Calculated properties

amorphous SiO2 with 4.1 OH per nm², reaction O-H* + SiPh(OMe)3 → O-SiPh(OMe)2* + MeOH (SiPh(OMe)3 = trimethoxy(phenyl)silane), 1.45 nm² cell, gas at 10 Pa
functional: transition-state theory on r2SCAN+rVV10
remark: not checked against measurements; one patch of a glass that a learned potential made; the slab has a lower form
Arrhenius activation energy of desorption of the gaseous product (250 °C): 0.41 eV
log10 of the prefactor of desorption of the gaseous product in s⁻¹ (250 °C): 15.3
log10 of the rate constant of desorption of the gaseous product in s⁻¹ (250 °C): 11.4

Si(100)-(2×1), with one OH and one H on each dimer, and every OH on the same side of the row, reaction OH* + BuSH → SBu* + H2O (BuSH = butanethiol), 1.18 nm² cell, gas at 10 Pa
functional: transition-state theory on optB88-vdW//r2SCAN+rVV10
remark: not checked against measurements
Arrhenius activation energy of desorption of the gaseous product (250 °C): 0.41 eV
log10 of the rate constant of desorption of the gaseous product in s⁻¹ (250 °C): 12.0

a-HfO2 with an OH site density of 6.7 sites/nm², reaction O-H* + Ti(NMe2)4 → O-Ti(NMe2)3* + HNMe2 (Ti(NMe2)4 = tetrakis(dimethylamido)titanium), 1.19 nm² surface unit cell, gas-phase pressure of 10 Pa
functional: transition-state theory on optB88-vdW//r2SCAN+rVV10
remark: not checked against measurements; one patch of a glass that a learned potential made; other bonds change too
Arrhenius activation energy of desorption of the gaseous product (250 °C): 0.69 eV
log10 of the rate constant of desorption of the gaseous product in s⁻¹ (250 °C): 12.7

hydroxylated m-ZrO2(-111) with 4.5 × 10¹⁴ bridging OH/cm², reaction O-H* + MoCl5 → O-MoCl4* + HCl at a full inhibitor layer of aniline (bound by aniline + OH* → C6H6N* + H2O; 2.3 per nm²), less one molecule per cell,, 1.33 nm² surface unit cell, gas-phase pressure of 10 Pa
functional: transition-state theory on HSE06-D3(BJ)//r2SCAN+rVV10
remark: not checked against measurements; with estimated vibrations
Arrhenius activation energy of desorption of the gaseous product (400 °C): 0.44 eV
log10 of the rate constant of desorption of the gaseous product in s⁻¹ (400 °C): 12.2

amorphous WO3 with 4.1 OH per nm² (a model of tungsten's native oxide), reaction O-H* + HfCp(NMe2)3 → O-Hf(C5H5)(NMe2)2* + HNMe2 (HfCp(NMe2)3 = (cyclopentadienyl)tris(dimethylamido)hafnium), 1.46 nm² cell, gas at 10 Pa
functional: transition-state theory on r2SCAN+rVV10
remark: not checked against measurements; an upper limit; one patch of a glass that a learned potential made
Arrhenius activation energy of desorption of the gaseous product (250 °C): 0.78 eV
log10 of the prefactor of desorption of the gaseous product in s⁻¹ (250 °C): 18.5
log10 of the rate constant of desorption of the gaseous product in s⁻¹ (250 °C): 11.0

amorphous Si3N4 with 4.3 NH2 and 4.3 NH per nm², carrying the product of Ru(tmm)(CO)3 → Ru(tmm)(CO)2* + CO, reaction Ru(tmm)(CO)2* + H2 → Ru(tmm)(CO)2(H2) (which leaves the surface), 1.16 nm² surface unit cell, gas-phase pressure of 10 Pa
functional: transition-state theory on HSE06-D3(BJ)//r2SCAN+rVV10
remark: not checked against measurements; its edge-sharing tetrahedra may be unusually reactive; one patch of a glass that a learned potential made; the slab has a lower form
Arrhenius activation energy of desorption of the gaseous product (250 °C): 0.72 eV
log10 of the rate constant of desorption of the gaseous product in s⁻¹ (250 °C): 10.8

amorphous Al2O3 with 7.2 OH per nm², reaction OH* + FC6H4NH2 → C6H5FN* + H2O, 1.11 nm² cell, gas at 10 Pa
functional: transition-state theory on r2SCAN+rVV10
remark: not checked against measurements; one patch of a glass that a learned potential made; the slab has a lower form
Arrhenius activation energy of desorption of the gaseous product (250 °C): 0.40 eV
log10 of the prefactor of desorption of the gaseous product in s⁻¹ (250 °C): 15.5
log10 of the rate constant of desorption of the gaseous product in s⁻¹ (250 °C): 11.7

a-Ta2O5 with an OH site density of 4.7 sites/nm², reaction Ru(tmm)(CO)3 → Ru(tmm)(CO)2* + CO (Ru(tmm)(CO)3 = tricarbonyl(trimethylenemethane)ruthenium), 1.27 nm² surface unit cell, gas-phase pressure of 10 Pa
functional: transition-state theory on ωB97M-V//r2SCAN+rVV10
remark: not checked against measurements; one patch of a glass that a learned potential made; the slab has a lower form
Arrhenius activation energy of desorption of the gaseous product (250 °C): 0.18 eV
log10 of the rate constant of desorption of the gaseous product in s⁻¹ (250 °C): 12.6